Formula; Symmetry; Case; Method; Remark; Result
CsLaTe2; P63/mmc; neutral Te vacancy, 32-atom cell, from the pure elements; PBEsol; -; defect formation enthalpy ΔH_f 3.83 eV
CdSn7O8; P4mm; Au_Sn (site 1 of 7), substitution level 1/14; HSE06+D3(BJ); doubtful: the cells may differ in a second way, such as a distortion that only some of them made, so their differences needn't come from the stated change; DOS near E_F (about ±0.4 eV) 0.062 states/eV per atom
Zr6PdSe2; P-62m; -; TM; doubtful: it includes the strain energy of another functional's geometry; formation energy from the elements -0.79 eV per atom
Sc2MnTiO6; R3; Bi substituting for Ti, 1 in 4; PBEsol; -; "M_tot per cell 19 μ_B; maximum site-projected spin moment 4.008 μ_B"
PtGaGe; F-43m; (110) surface, 10.5 Å film; r2SCAN+SOC; doubtful; DOS near E_F (about ±0.2 eV) 0.365 states/eV per atom
CoCu7; P21/m; (010) surface, 3.7 Å film; HSE06; doubtful: it includes the strain energy of another functional's geometry; E_surf 1.50 J/m²
Ta2Nb5 (0001); R-3m; 13.3 Å thick film; r²SCAN; -; WF 3.86 eV
CdHg3S2Se2; Amm2; -; r2SCAN+D3(BJ); doubtful: it includes the strain energy of another functional's geometry; formation energy from the elements -0.36 eV per atom
CdHg2SeTe2; I-4m2; Sb_Te, substitution level 1/10; HISS; doubtful; "M_tot per cell 0.250 μ_B; maximum site-projected spin moment 0.052 μ_B"
CsLiSeO4; F-43m; (110) surface, 5.8 Å film; r²SCAN; -; ionization potential 5.94 eV
ZrMoO4; I41/amd; (110) surface, 7.0 Å film; r²SCAN; -; ionization potential 3.99 eV
Li3AgLu4Te8; P-3m1; -; PBEsol0; doubtful: it includes the strain energy of another functional's geometry; alloy formation enthalpy from the P-3m1 parent compounds LiLuTe2 and AgLuTe2 0.835 meV per atom
Mg2BiPO6; Cmcm; Ge_P, substitution level 1/4; HSE06; -; "a-axis lattice constant 7.781 Å; unit cell dimension b 12.14 Å; unit cell dimension c 5.319 Å; mean distance between the dopant and its 4 nearest neighbours 1.748 Å; atomic volume change ΔΩ/Ω_0 1.565 %"
ScFeSi (100); I4/mmm; 3.8 Å thick film; HISS; -; WF 3.69 eV
Rb2CdCl2Br2; I4/mmm; Te substituting for Br, 1 in 10; PBEsol+D3; -; "M_tot per cell 1 μ_B; maximum site-projected spin moment 0.819 μ_B"
FrRbCu2Te2; Cm; Mn_Cu (site 1 of 2), substitution level 1/12; HSE06; -; "computed widest gap in the density of states around E_F 0.613 eV; computed HOMO-LUMO gap 0.405 eV; M_tot per cell 4 μ_B; maximum site-projected spin moment 4.031 μ_B"
Ni8Sb (100); I4/mmm; 11.3 Å thick film; r²SCAN; -; "DOS near E_F (about ±0.2 eV) 1.147 states/eV per atom; DOS spin polarization near E_F -61.84 %; maximum site-projected spin moment 0.852 μ_B"
Mg2Ru2P (100); P4/mbm; 12.0 Å thick film; PET-OMAD-S (machine-learned potential); -; E_surf 2.05 J/m²
VMnFeCo; F-43m; -; SevenNet-l3i5 (machine-learned potential); -; formation energy from the elements -0.15 eV per atom
CaCu3O4; Cmmm; -; MACE-MPA-0 (machine-learned potential); -; bulk modulus 96 GPa
LaIrGe; P213; (001) surface, 9.7 Å film; MS-PBEl; -; DOS near E_F (about ±0.2 eV) 0.608 states/eV per atom
Mg2Zn2S3Se; Pm; Se_S⁰ (site 1 of 3), 32-atom host supercell; r2SCAN+rVV10; -; "computed widest gap in the density of states around E_F 2.840 eV; computed HOMO-LUMO gap 2.840 eV"
SrGaSiH (11-20); P3m1; 6.2 Å thick film; LDA; -; WF 4.07 eV
Rb2AgNiF6 (110); Fm-3m; 8.9 Å thick film; HSE06; doubtful: it includes the strain energy of another functional's geometry; E_surf 0.29 J/m²